DFT results

Task: estimate the PBEsol+DMFT result for the (110) surface of MnFe8 (space group I4/mmm) (5.9 Å film).
Answer: highest long-lived on-site d-electron moment in the paramagnetic (PM) phase 2.111 Bohr magnetons and instantaneous d-shell moment (maximum over sites) 2.588 Bohr magnetons

Task: estimate the PBEsol+DMFT result for Zn substituting for Au in ScCo4Au (space group F-43m) (1 in 4).
Answer: highest long-lived on-site d-electron moment in the paramagnetic (PM) phase 0.777 Bohr magnetons and instantaneous d-shell moment (maximum over sites) 1.575 Bohr magnetons

Q: What does PBEsol+DMFT give for the Ge_As defect in MnPd₅As (space group P4/mmm) (1 in 4)?
A: The highest long-lived on-site d-electron moment in the paramagnetic (PM) phase is 4.229 Bohr magnetons and the instantaneous d-shell moment (maximum over sites) is 4.295 Bohr magnetons.

Task: estimate the PBEsol+DMFT result for Cr3As (space group Pm-3n).
Answer: highest long-lived on-site d-electron moment in the paramagnetic (PM) phase 0.209 Bohr magnetons and instantaneous d-shell moment (maximum over sites) 1.963 Bohr magnetons

Q: What does PBEsol+DMFT give for Ru₄AlGe₅ (space group Amm2)?
A: The highest long-lived on-site d-electron moment in the paramagnetic (PM) phase is 0.317 Bohr magnetons, the instantaneous d-shell moment (maximum over sites) is 1.489 Bohr magnetons and the quasiparticle mass enhancement 1/Z is 1.332.

Task: estimate the PBEsol+DMFT result for the neutral Sᵢ defect in Mg₂In₃MnS₈ (space group R3̄m) (28-atom cell).
Answer: highest long-lived on-site d-electron moment in the paramagnetic (PM) phase 3.927 Bohr magnetons and instantaneous d-shell moment (maximum over sites) 4.043 Bohr magnetons

Task: estimate the PBEsol+DMFT result for the neutral La_Fe defect in La₂Ru₃Fe (space group R3̄m) (24-atom cell).
Answer: highest long-lived on-site d-electron moment in the paramagnetic (PM) phase 1.903 Bohr magnetons and instantaneous d-shell moment (maximum over sites) 2.431 Bohr magnetons

Task: estimate the PBEsol+DMFT result for the (010) Mn₆Ga₅Al surface (space group Cmmm) (11.4 Å film).
Answer: highest long-lived on-site d-electron moment in the paramagnetic (PM) phase 3.472 Bohr magnetons and instantaneous d-shell moment (maximum over sites) 3.625 Bohr magnetons

Task: estimate the PBEsol+DMFT result for the Ag_Ni defect (site 1 of 2) in CaNi₄O₈ (space group R3̄m) (1 in 8).
Answer: highest long-lived on-site d-electron moment in the paramagnetic (PM) phase 1.728 Bohr magnetons and instantaneous d-shell moment (maximum over sites) 1.812 Bohr magnetons

Task: estimate the PBEsol+DMFT result for Ta₂Co₁₂AlGa (space group I4/mmm).
Answer: highest long-lived on-site d-electron moment in the paramagnetic (PM) phase 0.807 Bohr magnetons, instantaneous d-shell moment (maximum over sites) 1.573 Bohr magnetons and quasiparticle mass enhancement 1/Z 1.925

Q: What does PBEsol+DMFT give for A15 Nb₃Ge (space group Pm3̄n)?
A: The highest long-lived on-site d-electron moment in the paramagnetic (PM) phase is 0.159 Bohr magnetons and the instantaneous d-shell moment (maximum over sites) is 1.729 Bohr magnetons.

Q: What does PBEsol+DMFT give for the (110) Sr₂Ni₃ surface (space group Cmce) (6.7 Å film)?
A: The highest long-lived on-site d-electron moment in the paramagnetic (PM) phase is 0.328 Bohr magnetons, the instantaneous d-shell moment (maximum over sites) is 0.979 Bohr magnetons and the quasiparticle mass enhancement 1/Z is 1.879.

Task: estimate the PBEsol+DMFT result for VCr₈ (space group I4/mmm).
Answer: highest long-lived on-site d-electron moment in the paramagnetic (PM) phase 0.115 Bohr magnetons, instantaneous d-shell moment (maximum over sites) 1.942 Bohr magnetons and quasiparticle mass enhancement 1/Z 1.237

Q: What does PBEsol+DMFT give for CdFe2O4 (space group I41/amd)?
A: The highest long-lived on-site d-electron moment in the paramagnetic (PM) phase is 4.733 Bohr magnetons and the instantaneous d-shell moment (maximum over sites) is 4.758 Bohr magnetons.

Q: What does PBEsol+DMFT give for the (110) surface of Ti4CoZn3 (space group P4/mmm) (6.4 Å film)?
A: The highest long-lived on-site d-electron moment in the paramagnetic (PM) phase is 0.724 Bohr magnetons, the instantaneous d-shell moment (maximum over sites) is 1.879 Bohr magnetons and the quasiparticle mass enhancement 1/Z is 1.515.

Q: What does PBEsol+DMFT give for rutile VO₂ (space group P4₂/mnm)?
A: The highest long-lived on-site d-electron moment in the paramagnetic (PM) phase is 0.651 Bohr magnetons, the instantaneous d-shell moment (maximum over sites) is 1.574 Bohr magnetons and the quasiparticle mass enhancement 1/Z is 2.016.

Task: estimate the PBEsol+DMFT result for the P_As defect (next to 6 Hf) in MnHfAs₂ (space group P3̄m1) (6.25% P).
Answer: highest long-lived on-site d-electron moment in the paramagnetic (PM) phase 3.117 Bohr magnetons and instantaneous d-shell moment (maximum over sites) 3.360 Bohr magnetons

Q: What does PBEsol+DMFT give for the Sb_Mo defect in WC-type MoN (space group P6̄m2) (12.5% Sb)?
A: The highest long-lived on-site d-electron moment in the paramagnetic (PM) phase is 0.235 Bohr magnetons and the instantaneous d-shell moment (maximum over sites) is 1.730 Bohr magnetons.

Task: estimate the PBEsol+DMFT result for the (001) ZrTiSi surface (space group I4/mmm) (7.3 Å film).
Answer: highest long-lived on-site d-electron moment in the paramagnetic (PM) phase 0.286 Bohr magnetons, instantaneous d-shell moment (maximum over sites) 1.643 Bohr magnetons and quasiparticle mass enhancement 1/Z 1.174

Q: What does PBEsol+DMFT give for the Cu_Ni defect in 2H-BaNiO₃ (space group P6₃/mmc) (1 in 6)?
A: The highest long-lived on-site d-electron moment in the paramagnetic (PM) phase is 0.506 Bohr magnetons and the instantaneous d-shell moment (maximum over sites) is 1.190 Bohr magnetons.

Q: What does PBEsol+DMFT give for the Mg_Ag defect in 2H-AgNiO₂ (space group P6₃/mmc) (1 in 8)?
A: The highest long-lived on-site d-electron moment in the paramagnetic (PM) phase is 1.495 Bohr magnetons and the instantaneous d-shell moment (maximum over sites) is 1.707 Bohr magnetons.

Q: What does PBEsol+DMFT give for Zr₃RuRh₂ (space group P4/mmm)?
A: The highest long-lived on-site d-electron moment in the paramagnetic (PM) phase is 0.083 Bohr magnetons and the instantaneous d-shell moment (maximum over sites) is 1.481 Bohr magnetons.

Task: estimate the PBEsol+DMFT result for the Cu_Mn defect in MnAl (space group Pm3̄m) (1 in 16).
Answer: highest long-lived on-site d-electron moment in the paramagnetic (PM) phase 2.687 Bohr magnetons and instantaneous d-shell moment (maximum over sites) 3.031 Bohr magnetons

Task: estimate the PBEsol+DMFT result for the Nb_Ta defect in K₂TaRuO₆ (space group Fm3̄m) (1 in 4) (remark: not the ground state).
Answer: highest long-lived on-site d-electron moment in the paramagnetic (PM) phase 2.227 Bohr magnetons and instantaneous d-shell moment (maximum over sites) 2.577 Bohr magnetons

Q: What does PBEsol+DMFT give for Ni₄CuAg₂ (space group Cmcm)?
A: The highest long-lived on-site d-electron moment in the paramagnetic (PM) phase is 0.361 Bohr magnetons, the instantaneous d-shell moment (maximum over sites) is 1.022 Bohr magnetons and the quasiparticle mass enhancement 1/Z is 2.469.

Q: What does PBEsol+DMFT give for a (101̄0)-oriented film of CrPdP (about 11 Å thick, with Mn for the outermost Cr)?
A: The highest long-lived on-site d-electron moment in the paramagnetic (PM) phase is 3.650 Bohr magnetons and the instantaneous d-shell moment (maximum over sites) is 3.776 Bohr magnetons.

Task: estimate the PBEsol+DMFT result for the Mn_Fe defect (site 2 of 2) in CaFe₂BiO₆ (space group R3) (25% Mn).
Answer: highest long-lived on-site d-electron moment in the paramagnetic (PM) phase 4.486 Bohr magnetons and instantaneous d-shell moment (maximum over sites) 4.543 Bohr magnetons

Task: estimate the PBEsol+DMFT result for a neutral S-on-Se antisite (site 7 of 7) in V2Pt2SSe7 (space group Pm) (24-atom cell).
Answer: highest long-lived on-site d-electron moment in the paramagnetic (PM) phase 1.348 Bohr magnetons and instantaneous d-shell moment (maximum over sites) 2.099 Bohr magnetons

Q: What does PBEsol+DMFT give for Zn substituting for Ni in Sc3Ru2Ni (space group P4/mmm) (1 in 4)?
A: The highest long-lived on-site d-electron moment in the paramagnetic (PM) phase is 0.062 Bohr magnetons and the instantaneous d-shell moment (maximum over sites) is 1.425 Bohr magnetons.

Task: estimate the PBEsol+DMFT result for MgScTi₄Co₆ (space group I4/mmm).
Answer: highest long-lived on-site d-electron moment in the paramagnetic (PM) phase 0.402 Bohr magnetons, instantaneous d-shell moment (maximum over sites) 1.617 Bohr magnetons and quasiparticle mass enhancement 1/Z 1.561

Q: What does PBEsol+DMFT give for RuCo₄Ga₃ (space group P4/mmm)?
A: The highest long-lived on-site d-electron moment in the paramagnetic (PM) phase is 0.370 Bohr magnetons, the instantaneous d-shell moment (maximum over sites) is 1.593 Bohr magnetons and the quasiparticle mass enhancement 1/Z is 1.555.

Task: estimate the PBEsol+DMFT result for Rh substituting for Ir in CrIrGa2 (space group Fm-3m) (1 in 8).
Answer: highest long-lived on-site d-electron moment in the paramagnetic (PM) phase 3.112 Bohr magnetons and instantaneous d-shell moment (maximum over sites) 3.420 Bohr magnetons